Computed values

| Crystal | Space group | System | Method | Remark | Result |
|---|---|---|---|---|---|
| In₂GaP₃ | Imm2 | -2.4% strain applied along the [001] axis | PET-OMat-S (machine-learned potential) | - | strain energy E_s 2.749 meV per atom; uniaxial stress (tension positive) -1.456 GPa |
| Zr₃Se₄Te₂ | P3m1 | - | rVV10 | - | mean density of states in a window of roughly ±0.2 eV centred on E_F 0.187 states/eV per atom |
| VNbN₂ | P321 | - | r²SCAN | - | mean density of states in a window of roughly ±0.4 eV centred on E_F 0.226 states/eV per atom |
| CuPt-ordered In₂PAs | - | - | r²SCAN | - | lattice parameter along the a axis 4.246 Å; c-axis lattice parameter 20.82 Å; D_calc 5.142 g/cm^3; mean nearest-neighbour distance 2.581 Å; shortest As–neighbor distance in the first coordination shell 2.620 Å; largest As–ligand distance in the first coordination shell 2.641 Å |
| H₂MnFeO₄ | Pmc2₁ | uniaxially strained by -1.5% along [010], zero transverse strain | r²SCAN | - | mean nearest-neighbour distance 1.386 Å; shortest H–neighbor distance in the first coordination shell 0.993 Å; largest H–ligand distance in the first coordination shell 0.997 Å |
| HfZrGeSiO8 | I-4 | +1.6% biaxial strain in the (001) plane | LDA | - | theoretical energy band gap 3.8 eV |
| Ba₂AsTaO₆ | Pmm2 | - | MACE-MPA-0 (machine-learned potential) | - | ΔE_f -2.6 eV/atom |
| Cr₂AlAs | P2₁ | biaxial ε_∥ = -3%, (100) plane | PET-OMat-S (machine-learned potential) | - | strain energy E_s 17.11 meV per atom; average in-plane normal stress (+ tensile, − compressive) -7.230 GPa |
| Cd2As2O7 | C2/m | on the lattice of Mg2As2O7 | r²SCAN | - | harmonic mean of the directional hole effective masses 1.490 m0 |
| LiAg | Pm3̄m | in the MgAg lattice | PBEsol | doubtful | mean Fermi velocity ⟨v_F⟩ 9.013 10⁵ m/s |
| LaFeAl2O6 | I-42m | - | PBEsol | not the ground state | V/N 10 A^3/atom |
| BaTiO₂S | P4/mmm | pressurized to 2.5 GPa | PBE+U | - | V/N 16 A^3/atom |
| NbTiO₄ | P4/mmm | - | LDA | - | theoretical energy band gap 0.0 eV |
| ZrSnS4 | - | sheet, -1% biaxial strain in its plane | HSE06@PBE | - | theoretical energy band gap 1.1 eV |
| NbOBrI | - | freestanding sheet, biaxially strained in plane by +1.5% | PBE | - | electron affinity 4.3 eV |
| GaIn₂Sb₃ | Cmcm | - | PBEsol | - | V/N 31 A^3/atom |